Ba₆Sr₃Mg [P2₁/m] by r²SCAN → heat of formation -0.01 eV/atom
SrFeTeO₆ [P3̄1c] by r2SCAN+U → Bader partial charge averaged over Sr sites 1.72 e, Bader partial charge averaged over Fe sites 1.98 e, Bader partial charge averaged over Te sites 3.42 e, Bader partial charge averaged over O sites -1.19 e
C₇H₁₁N₃O₄ [P2₁] by r2SCAN+rVV10 → per-atom electron population of the occupied N(2p) states 3.1, mean energy of the filled nitrogen 2p states measured from the valence band edge -4.68 eV
Ca₃Y₅S₈ [R3̄m] by r²SCAN → reflectance at 450 nm 3 %, reflectance at 550 nm 43 %, reflectance at 633 nm 71 %, reflectance at 650 nm 74 %
monoclinic wolframite ScNbO₄ by r²SCAN → m*_DOS (electrons) 2.2 m0, effective density of states in the conduction band at 300 K 8.1e+19 per cm³, gap to the next-higher conduction band 0.10 eV, hole effective mass 3.2 m0, hole density-of-states effective mass 6.6 m0, hole effective density of states (Nv) at 300 K 4.2e+20 per cm³
CuZnGe₂O₆ [C2/c] by r2SCAN+U → zz component of the Cu electric-field-gradient tensor in its principal axis system 23.2 ×10²¹ V/m², copper electric field gradient (EFG) asymmetry parameter 0.10, Cu quadrupolar coupling constant CQ (absolute value) 124 MHz, highest ν_NQR(Cu) 61.9 MHz, zz component of the Zn electric-field-gradient tensor in its principal axis system -10.5 ×10²¹ V/m², zinc electric field gradient (EFG) asymmetry parameter 0.17
Mn2FeGa3 [Cmce] by r²SCAN → net spin moment 0.00 μB/atom
Ti₅Mn₄In [P4/mmm] by r²SCAN → resistivity–mean free path product along the worst axis 38.7 ×10⁻¹⁶ Ω m², transport spin polarization Pt -19 %
NaCm2F9 [Cc] by r²SCAN → distance to the convex hull 0.0 meV/atom, E_coh 4.77 eV/atom, D_calc 7.00 g/cm³, net magnetisation 12 μB per formula unit, heat of formation with spin-orbit effects included -3.436 eV/atom
Ta₅Nb₄Sn₂ [P1̄] by r²SCAN → Ta 5d partial density of states at the Fermi level per eV per Ta atom 0.74, Nb 4d partial density of states at the Fermi level per eV per Nb atom 0.87, Sn 5s partial density of states at the Fermi level per eV per Sn atom 0.064, Sn 5p partial density of states at the Fermi level per eV per Sn atom 0.23
C10H32CuN2O14P4 [P-1] by r2SCAN+rVV10 → m*_DOS (electrons) 15 m0, effective density of states in the conduction band at 300 K 1.4e+21 per cm³, gap to the next-higher conduction band in the same spin channel 3.45 eV, E_CBM(opposite spin) − E_CBM 3.45 eV, hole density-of-states effective mass 10 m0, hole effective density of states (Nv) at 300 K 8.3e+20 per cm³
Cs₄AgIBr₂ [P2/m] by r2SCAN+rVV10 → splitting of the top two valence bands 2.04 eV
La₂U₂Se₉ [Pmma] by r2SCAN+rVV10 → net spin moment 0.32 μB/atom
LaY2InN [P4/mmm] by r²SCAN → spectral width of the hyperbolic regime 0.00 eV, mean imaginary dielectric constant ε₂ due to interband transitions at wavelengths of 800 to 2500 nm 13
Ni₃Fe(PO₄)₄ [Pm] by r2SCAN+U → zz component of the Fe electric-field-gradient tensor in its principal axis system 5.51 ×10²¹ V/m², iron electric field gradient (EFG) asymmetry parameter 0.91
CaZn2Ga4 [C2/m] by r²SCAN → Zn quadrupolar coupling constant CQ (absolute value) 18.0 MHz, highest ν_NQR(Zn) 5.22 MHz, zz component of the Ga electric-field-gradient tensor in its principal axis system 7.63 ×10²¹ V/m², gallium electric field gradient (EFG) asymmetry parameter 0.14, Ga quadrupolar coupling constant CQ (absolute value) 31.5 MHz, highest ν_NQR(Ga) 15.8 MHz
CaCu₃Ga₂ [P6/mmm] by r²SCAN → shear modulus 45.2 GPa, E-modulus 117 GPa, Poisson ratio (ν) 0.29, D_calc 6.44 g/cm³, modulus of hydrostatic compression 91.7 GPa, universal anisotropy index (5G_V/GR + KV/KR − 6) 0.41
Ca3Ni4In2 [C2/m] by r²SCAN → reflectance at 450 nm 52 %, reflectance at 550 nm 52 %, reflectance at 633 nm 56 %, reflectance at 650 nm 56 %
Ba₄Sc₃UO₁₂ [Im3̄m] by r²SCAN → μ_0M_s 0.039 T, spin polarization at the Fermi level -100 %
Ca₄SbAs₂ [I4̄2d] by r2SCAN+rVV10 → heat of formation -1.27 eV/atom
Sr₃Au₂Ga₄ [C2/m] by r²SCAN → mean atomic volume 25.4 Å³ per atom
La₅Ir₂Pt₂ [Cmce] by r²SCAN → spectral width of the hyperbolic regime 0.00 eV, mean imaginary dielectric constant ε₂ due to interband transitions at wavelengths of 800 to 2500 nm 47
Y2MgZn2 [P4/mbm] by r²SCAN → shear modulus 31.5 GPa, E-modulus 80.7 GPa, Poisson ratio (ν) 0.28, D_calc 4.75 g/cm³, modulus of hydrostatic compression 60.9 GPa, universal anisotropy index (5G_V/GR + KV/KR − 6) 1.5
Cr4GeSiC2 [P-6m2] by r²SCAN → shear modulus 83.4 GPa, E-modulus 208 GPa, Poisson ratio (ν) 0.25, D_calc 6.11 g/cm³, modulus of hydrostatic compression 136 GPa, universal anisotropy index (5G_V/GR + KV/KR − 6) 0.35